First-principles data

formula	space group	functional	CBM effective mass [m_0]
MgZn2O3	Imm2, orthorhombic	DFT (PBE)	0.23